crystal  space group  case  method  remark  result
Si(111), with one H on each top Si atom  -  etch step (*Si)SiH(OH)2 → *SiH + Si(OH)2(g) (Si(OH)2 leaving), 1.15 nm² cell  transition-state theory on HSE06-D3(BJ)//r2SCAN+rVV10  r2SCAN+rVV10 missed its lab check on barriers  log10(k/s⁻¹) for barrier crossing at 25 °C -22.8; log10(k/s⁻¹) for barrier crossing at 250 °C -7.5; log10(k/s⁻¹) for barrier crossing at 600 °C 0.7
amorphous SiO<sub>2</sub> with 4.1 OH/nm²  -  reaction O-H* + HfCp2Me2 → O-Hf(C5H5)2Me* + CH4 (HfCp2Me2 = bis(cyclopentadienyl)dimethylhafnium) at a full inhibitor layer of acetic acid (bound by AcOH + OH* → C2H3O2* + H2O; 3.4 per nm²), A = 1.45 nm², P = 10 Pa  transition-state theory on ωB97M-V//r2SCAN+rVV10  not checked against measurements; a spectator ligand has slipped on or left its metal; one patch of a glass that a learned potential made; the slab has a lower form; with estimated vibrations  log10(r<sub>net</sub> / s⁻¹) per site at 150 °C, competing reactions neglected -12.3; log10(r<sub>net</sub> / s⁻¹) per site at 250 °C, competing reactions neglected -10.3; log10(r<sub>net</sub> / s⁻¹) per site at 350 °C, competing reactions neglected -8.9
B-niobium pentoxide  -  indium replacing niobium, best-case growth conditions for incorporation, μ_In = -3.31 eV and μ_Nb = -7.36 eV with the elemental standard states as zero  r2SCAN with HSE06 band edges  not checked against measurements  E<sub>form</sub> at the VBM (q = 0) 4.20 eV; E<sub>form</sub> at the VBM (q = -2) 6.18 eV; E<sub>form</sub> (E<sub>F</sub> at midgap) 2.12 eV
bare TiN(100) surface  -  reaction [CH3S]* + Ru(EtCp)2 → EtCp* + [CH3S]Ru(EtCp) (Ru(EtCp)2 = bis(ethylcyclopentadienyl)ruthenium) at a full inhibitor layer of methanethiol (bound by MeSH → CH3S* + ½ H2; 6.2 per nm²), less one molecule per cell,, 1.78 nm² surface unit cell  r2SCAN+rVV10  not checked against measurements  energy of the separated products relative to the separated reactants 3.93 eV
amorphous In-Ga-Zn oxide (In:Ga:Zn = 5:1:6)  -  In atom (neighbours O at 2.08, 2.11, 2.12, 2.13 and 2.19 Å; nearest metal Ga at 3.07 Å; 4.79 Å from the defect) at an O vacancy (charge +1; the missing O was bonded to 2 In and 1 Ga; nearest metals Ga at 1.6 Å, In at 2.0 Å, Zn at 3.2 Å, Zn at 3.3 Å and In at 3.3 Å)  r²SCAN  a learned potential made the glass; this form is never the stable one in HSE06  s-like net spin within the atom's PAW radius 0.001 electrons; p-projected spin density integrated over the atomic PAW sphere 0.001 electrons; d-projected spin population within the atomic PAW sphere 0.001 electrons
Cu2O(100) with 5.6 bridging OH per nm² (a model of copper's native oxide)  -  reaction O-H* + Hf(NMe2)4 → O-Hf(NMe2)3* + HNMe2 (Hf(NMe2)4 = tetrakis(dimethylamido)hafnium) at a full inhibitor layer of bis(dimethylamino)dimethylsilane (bound by SiMe2(NMe2)2 + H* → SiC4H12N* + C2H7N; 1.4 per nm²), less one molecule per cell,, 1.43 nm² cell, gas at 10 Pa  transition-state theory on HSE06-D3(BJ)//r2SCAN+rVV10  not checked against measurements; an unconfirmed saddle; the separated products may be too high; with estimated vibrations  log10(r<sub>net</sub> / s⁻¹) per site at 150 °C, competing reactions neglected 4.1; log10(r<sub>net</sub> / s⁻¹) per site at 250 °C, competing reactions neglected 4.1; log10(r<sub>net</sub> / s⁻¹) per site at 350 °C, competing reactions neglected 4.0
LaPd2In  P63/mmc  r2SCAN structure  r2SCAN+SOC  -  Sharvin conductance per unit area through the (0001) plane 0.346 ×10¹⁵ S/m²; Sharvin conductance per unit area through the (10-10) plane 0.582 ×10¹⁵ S/m²; Sharvin conductance per unit area through the (11-20) plane 0.573 ×10¹⁵ S/m²; Sharvin conductance per unit area through the (10-11) plane 0.558 ×10¹⁵ S/m²
an adatom of Hf on free-standing monolayer 2H-MoS2  -  -  HSE06  the same atoms are lower as another defect; such values missed their lab check  trap level E<sub>t</sub> − E<sub>v</sub> (2+/+) 0.17 eV; trap depth E<sub>c</sub> − E<sub>t</sub> (2+/+) 2.05 eV; position of the +2/+1 defect transition level relative to E<sub>vac</sub> -6.20 eV; trap level E<sub>t</sub> − E<sub>v</sub> (+/0) 1.14 eV; trap depth E<sub>c</sub> − E<sub>t</sub> (+/0) 1.09 eV; position of the +1/0 defect transition level relative to E<sub>vac</sub> -5.24 eV
SiHI(ads) → SiH(ads) + I(ads) on the Cu(111) surface  -  -  r2SCAN+rVV10//rev-vdW-DF2  the same calculation in rev-vdW-DF2 missed its lab check  E<sub>TS</sub> − E<sub>IS</sub>, with the adsorbed reactant as initial state 0.01 eV
single bromine solute atom on a substitutional site 4.2 Å below the (0001) surface of ruthenium  -  -  r2SCAN+rVV10 on rescaled rev-vdW-DF2 geometries  the same calculation in rev-vdW-DF2 missed its lab check on pure metals  substitution energy of Br for Ru (Br referenced to gas-phase HBr minus ½ H<sub>2</sub>, Ru to solid Ru) 4.54 eV
amorphous HfO2 with 6.7 OH per nm²  -  surface Hf atom (bonded to 6 O, and to N of the adsorbate; 3.2 Å below the adsorbate-free surface's top heavy atom) beside intact adsorbed pyridine, coverage 0.84 per nm²  PBEsol ΔSCF on r2SCAN+rVV10 geometries  its lab check passed, but had no case like this; one small patch, and a learned potential made the glass; less sure for a transition metal in a compound  hafnium 4f7/2 core-electron binding energy shift (ΔCEBE) from the same level in the substrate 0.23 eV
the reaction Ti(cyclo[CCHCHCHCH])* → Ti* + cyclo[CCHCHCHCH]* on Al-terminated Al3Ti(110)  -  -  harmonic transition-state theory on rev-vdW-DF2  this method missed its lab check on barriers  decadic logarithm of the forward rate coefficient in s⁻¹ at 200 °C -7.8; decadic logarithm of the forward rate coefficient in s⁻¹ at 300 °C -4.1; decadic logarithm of the forward rate coefficient in s⁻¹ at 400 °C -1.4; log₁₀(k_−1/s⁻¹), reverse step, per site with θ = 1 for each reacting adsorbate, T = 300 °C 11.4
gaseous bis(tert-butylamino)silane (SiH2(NHtBu)2)  -  C atom (bonded to N and 3 C; one of 2 alike), free molecule  RPBE ΔSCF on r2SCAN+rVV10 geometries  -  C 1s core ionization energy (vacuum-level reference, calibrated using one measured peak) 291.31 eV; E<sub>B</sub>(C 1s) − E<sub>B</sub>(C 1s of C bonded to 4 H in gas-phase CH<sub>4</sub>) 0.47 eV
the gas-phase dissociative electron attachment e⁻ + ZnMe(StBu) → Zn(StBu)⁻ + CH3  -  -  r2SCAN-D4//ωB97X-D3(BJ)  not checked against measurements  thermochemical threshold E<sub>th</sub>(0 K) 1.34 eV
wurtzite AlN doped with 16.7% Y on the cation sites  -  (0001) layer biaxially strained by -3%, one Al<sub>40</sub>Y<sub>8</sub>N<sub>48</sub> quasirandom cell, no configurational averaging  GGA-PBEsol  the same calculation in r2SCAN+rVV10 missed its lab check  ε<sub>∞</sub>,⊥ 5.14; ε<sub>∞</sub> parallel to c 5.34
gas-phase dissociation IrCp(NH3)⁻ (rearranged) → Ir(NH3) + Cp⁻  -  -  ωB97M-V//ωB97X-D3(BJ)  not checked against measurements  dissociation energy D_0 1.86 eV
Ge(110) covered with hydrogen except at the reacting site  -  band of the bend of GeH bonded to three Ge (the higher in wavenumber of 2 such; one mode per cell) at the reacting site after the step GeH3* → GeH* + H2(g) (at two bonded surface atoms (Ge-GeH3 and Ge-H)), 1.4 nm² supercell  rev-vdW-DF2  the product may have lower forms  harmonic vibrational wavenumber ν̃ 568 cm^-1
bare Ir(111)  -  reaction Me* → CH2* + H* (ligand's decomposition on a metal; following CH4 → Me* + H), 1.02 nm² cell  r2SCAN+rVV10  -  Bader charge on the reacting C atom in the transition state -0.25 e; Bader charge on the reacting H atom in the transition state 0.02 e
C-type yttrium oxide  -  germanium replacing yttrium, charge -1, on the Y site with 6 O at 2.28 Å, atom: O with 3 Y at 2.15 to 2.26 Å, 2.9 Å from the defect  HSE06 ΔSCF on r2SCAN geometries  such values missed their lab check  O 1s BE shift vs. pristine crystal -1.09 eV
amorphous InGaZnO4 of low density (5.53 g/cm³)  -  O atom (neighbours Ga at 1.82 Å (which has 4 O), Zn at 1.96 Å (4 O), In at 2.05 Å (5 O); 3.49 Å from the defect) at an O vacancy holding one H (charge +1; as H on metal; the missing O was bonded to 1 Ga and 2 Zn; nearest metals Ga at 1.7 Å, Zn at 1.8 Å, Zn at 2.4 Å, Zn at 3.3 Å and Zn at 3.4 Å)  r²SCAN  such values missed their lab check; a learned potential made the glass; the sign means little, as η is near 1  C_Q(¹⁷O) 3.67 MHz; EFG tensor asymmetry 0.90
amorphous In-Ga-Zn oxide (In:Ga:Zn = 1:3:6)  -  Zn atom (neighbours O at 1.95, 2.03, 2.09, 2.09 and 2.21 Å; nearest metal Zn at 2.67 Å; 2.82 Å from the defect) at interstitial H (charge +1; as a hydroxyl; nearest metals Zn at 2.4 Å, Zn at 2.5 Å, Zn at 2.6 Å, Zn at 2.8 Å and Zn at 2.9 Å)  LAK on r2SCAN geometries  such values missed their lab check; a learned potential made the glass; includes a lasting rearrangement of the glass  ⁶⁷Zn quadrupolar coupling constant C_Q 2.5 MHz; EFG tensor asymmetry 0.74
solid Ga(C7H9N)Cl2H (C7H9N has SMILES Cc1cncc(C)c1)  -  molecular solid crystallizing in P21/c, primitive cell containing 4 formula units  r2SCAN-D4//rev-vdW-DF2  the same calculation in rev-vdW-DF2 missed its lab check on differences between like compounds  ΔE<sub>sub</sub> (static, no vibrations) 116.7 kJ/mol; solid-to-gas enthalpy change at 298 K 110.3 kJ/mol; D4 term of the sublimation energy excluding zero-point and thermal effects 54.9 kJ/mol
polar Pca2₁ phase of ZrO<sub>2</sub> with 9.38 cat.% Ti  -  fully relaxed, single Zr<sub>29</sub>Ti<sub>3</sub>O<sub>64</sub> SQS  r2SCAN+rVV10  not checked against measurements  polycrystalline bulk modulus in the Hill approximation 162 GPa; shear modulus G (VRH) 98 GPa
TS3 for Si–O cleavage by H<sub>2</sub>SO<sub>4</sub> in the SiO<sub>2</sub> cluster model Si(OSiH<sub>3</sub>)<sub>2</sub>F-OSiH<sub>3</sub> in aqueous solution  -  3 further explicit waters, etchant at 1 mol/L, its parts already together, associative path; at this point: Si-O breaks  ωB97M-V/SMD//B3LYP-D4  -  Wiberg bond index of the Si–O bond to the leaving group 0.25; intrinsic atomic orbital (IAO) charge on the Si center 1.94 e; IAO partial charge of the leaving oxygen atom -0.84 e
HfZrO4  Pc  Ag on Hf's site, polar orthorhombic phase, Hf and Zr in alternate (001) planes, charge -3, atom: Zr with 7 O at 1.99 to 2.35 Å, 3.6 Å from the defect  HSE06 ΔSCF on r2SCAN geometries  such values missed their lab check, which had only other elements  Zr 3d BE shift vs. pristine crystal -0.70 eV
conversion of Ir(acac)(CO) to IrH(acac)(NH<sub>2</sub>)(CO) by vapor-phase oxidative addition of NH<sub>3</sub>  -  acac: acetylacetonate  ωB97M-V//ωB97X-D3(BJ)  -  Eckart transmission coefficient for the highest-energy transition state at 100 °C 1; Eckart transmission coefficient for the highest-energy transition state at 200 °C 1; Eckart transmission coefficient for the highest-energy transition state at 300 °C 1; Eckart transmission coefficient for the highest-energy transition state at 400 °C 1
orthorhombic disilicon dinitride oxide  No. 36  complex formed by an oxygen-on-nitrogen antisite and a hydrogen interstitial defect, charge +1, spin 1/2, about C1 symmetry, nucleus: O with 2 Si at 1.61 to 1.62 Å, 2.42 Å from the atom with the most spin  DD-PBE0 on HSE06 geometries  this charge is never the stable one  ¹⁷O isotropic hyperfine coupling constant -17.1 MHz; uniaxial hyperfine constant b of the oxygen-17 nucleus (A∥ = a + 2b) -3.77 MHz; ¹⁷O quadrupolar coupling constant C<sub>Q</sub> -5.39 MHz; local spin population from Voronoi analysis 0.021 electrons
ring-opening step cyclo[CCCH(O)CHCHCH]* -> CHCHCHCCCHO* on the Rh(211) surface  -  -  optB88-vdW//rev-vdW-DF2  the same calculation in rev-vdW-DF2 missed its lab check  E<sub>TS</sub> − E<sub>IS</sub>, with the adsorbed reactant as initial state 0.85 eV
one Na atom on free-standing graphene with a single C vacancy, at 6% biaxial tension  -  -  HSE06+rVV10 on r2SCAN+rVV10 geometries  the same calculation in r2SCAN+rVV10 missed its lab check  binding energy at the global-minimum site with respect to the free atom, positive if bound 2.62 eV; energy relative to an adatom on the pristine sheet at its deepest site -1.26 eV
amorphous Al<sub>2</sub>O<sub>3</sub> with 7.2 OH/nm²  -  reaction Mo(NMe2)4 → Mo(NMe2)3* + NMe2* (with one of the surface's OH pulled off it and onto the Mo in the product's settled form, so that the unit has no bond to the surface; Mo(NMe2)4 = tetrakis(dimethylamido)molybdenum), 1.11 nm² surface unit cell  r2SCAN+rVV10  this method missed its lab check on barriers; a higher saddle may lie on the way; a lower, reacted state exists; a structure isn't fully relaxed; crowded by its periodic images; one patch of a glass that a learned potential made; other bonds change too; the slab has a lower form  activation barrier relative to the adsorbed state 1.48 eV
single K atom on free-standing monolayer 1H-MoS<sub>2</sub> with one S of the top layer substituted by O  -  -  RPBE on r2SCAN+rVV10 geometries  not checked against measurements  permeation barrier through the sheet from the upper side, relative to the adsorption site where the atom lands 10.42 eV; ΔE‡ for upward passage through the sheet, relative to the landing site on the lower face 10.06 eV
gas-phase reaction Ga(NMe2)3 + H2S → Ga(NMe2)2(SH) + HNMe2  -  -  PBE0-D3(BJ)  not checked against measurements  enthalpy of reaction at 298 K -62.0 kJ/mol; entropy of reaction, ΔS<sub>rxn</sub> (T = 298 K, P = 1 bar) 35 J/(mol K)